Calculated properties

According to EAM (force field), Ti4Al3 in P6/mmm (+1.5% shear strain between [1-100] and [0001]) (remark: doubtful: it relaxed to a cell whose proportions differ from the given one's by over 8%) has an energy relative to the unstrained cell of 0.369 meV/atom and a shear stress of 0.472 GPa.
According to DD-RSH-CAM, trigonal Hf2PtS5Se in P3m1 has a calculated band gap of 1.25 eV.
According to DD-r2SCANH, monoclinic Cu2ZnSiS2Te2 in C2 has a calculated smallest direct gap of 1.832 eV.
At the DFT-PBEsol level, stannite CuZn2InS4 in I-42m (+2.4% uniaxial strain along [110], other dimensions held) shows an energy relative to the unstrained cell of 4.374 meV/atom and a uniaxial stress, positive in tension of 2.887 GPa.
At the r2SCAN+D4+SOC level, trigonal BaSrAg2P2 in P-3m1 shows an energy of formation of -0.88 eV per atom.
At the DFT (r2SCAN) level, orthorhombic Cd2Hg2SeTe3 in Pmm2 shows a lowest optical phonon at the zone centre (negative if imaginary) of 21.63 cm⁻¹, a mean lattice thermal conductivity at 300 K of 0.957 W/(m K) and a mean lattice thermal conductivity at 300 K with a single isotope of each element of 0.960 W/(m K).
According to hybrid DFT (HSE06), rhombohedral Ti2Ge5C7 in R3m (remark: without LO-TO splitting) has a top optical phonon of 797 cm⁻¹.
According to DFT-PBEsol, orthorhombic LaAg in Cmcm has an energy of formation of -0.23 eV per atom.
At the DFT-PBEsol level, Ti2Cu3Ga in R-3m shows a density of states within about 0.2 eV of the Fermi level of 0.736 states/eV per atom, a spin polarisation near the Fermi level of 11.72 %, a shear modulus (Hill average) of 77.80 GPa, a Young's modulus (Hill average) of 198.6 GPa, an elastic constant C11 of 253.0 GPa and an elastic constant C12 of 96.99 GPa.
At the SevenNet-0 (machine-learned potential) level, hexagonal SrAg3Si2 in P6/mmm shows a lowest optical phonon at the zone centre (negative if imaginary) of 42.82 cm⁻¹.
According to DFT (r2SCAN), orthorhombic In2GaBAs4 in Pmm2 has a lattice constant a of 3.965 Å, a lattice constant b of 7.949 Å, a lattice constant c of 5.813 Å, a density of 5.527 g/cm³ and a mean distance to the nearest neighbour of 2.333 Å.
According to hybrid DFT (HSE06), orthorhombic Ta3WCo2 in Fmm2 has a volume of 14.9 Å³ per atom.
According to MACE-MPA-0 (machine-learned potential), D03 Fe3Ge (+2.4% uniaxial strain along [111], other dimensions held) has a lowest optical phonon at the zone centre (negative if imaginary) of 176.8 cm⁻¹.
According to DFT (r2SCAN), TiPtAu2 in Cmcm has an electron-phonon coupling constant λ of 0.406 and an electrons' mean free path at 300 K of 4.805 nm.
According to hybrid DFT (HSE06), RbNa2Bi in Fm-3m has a lattice constant a of 8.024 Å, a density of 4.377 g/cm³ and a mean distance to the nearest neighbour of 3.475 Å.
At the DFT (r2SCAN) level, orthorhombic NbRu2CN2 in Amm2 shows a volume of 10.2 Å³ per atom.
According to PET-OMat-S (machine-learned potential), cubic ZrNiCu4 in F-43m (remark: without LO-TO splitting) has a top optical phonon of 357 cm⁻¹.
According to DFT (r2SCAN), tetragonal Rb2PdF5 in P4/mmm (+2.4% biaxial strain in the (100) plane) has a volume of 20.0 Å³ per atom.
At the DFT (r2SCAN) level, monoclinic HgZn2Te3 in C2 shows a volume of 28.1 Å³ per atom.
According to hybrid DFT (HSE06), trigonal TlCdInCl6 in P312 has a lowest optical phonon at the zone centre (negative if imaginary) of 32.10 cm⁻¹.
According to MS2, HfZr2B6 in P6/mmm has an energy of formation of -1.03 eV per atom.
At the DFT-PBEsol level, monoclinic In3GaAs2Sb2 in C2/m shows a lowest optical phonon at the zone centre (negative if imaginary) of 50.97 cm⁻¹.
At the DFT (r2SCAN) level, cubic ordered Ga0.25Al0.75N in P-43m shows a lattice constant a of 4.401 Å, a density of 4.027 g/cm³, a mean distance to the nearest neighbour of 1.899 Å, a shortest distance from N to its first shell of neighbours of 1.891 Å and a longest distance from N to its first shell of neighbours of 1.951 Å.
According to hybrid DFT (HSE06), monoclinic Zr5Te in C2/m (remark: doubtful: it relaxed to a cell whose proportions differ from the given one's by over 8%) has a calculated band gap of 0.00 eV.
At the DFT (LDA) level, tetragonal ScGaAlN3 in I4mm (-0.8% uniaxial strain along [001]) shows a calculated band gap of 0.71 eV.
At the DFT-PBEsol level, CSn3 in P3m1 (remark: without LO-TO splitting) shows a top optical phonon of 588 cm⁻¹.
According to DFT (LDA), tetragonal Zr2Al in I4/mcm (+4.5% uniaxial strain along [100]) has a calculated band gap of 0.00 eV. Measurements on unstrained Zr2Al (phase not stated) find a band gap of 0 eV (metallic, no gap).
According to DFT (LDA), trigonal Zr3S5Te in P3m1 (at 3 GPa) has a density of states within about 0.2 eV of the Fermi level of 0.221 states/eV per atom.
At the DFT (LDA) level, Zr2HfNbSe8 in C2/m shows a calculated band gap of 0.00 eV.
At the CHGNet 0.3.0 (machine-learned potential) level, tetragonal Pt2AuLi3 in P4/mmm (at 3 GPa) shows a volume of 14.1 Å³ per atom.
According to WC, B2 nickel monoaluminide in Pm-3m has a density of states within about 0.4 eV of the Fermi level of 0.444 states/eV per atom.
According to DFT (r2SCAN), InTe in Immm has a highest zone-centre vibration of the computed cell of 163.9 cm⁻¹.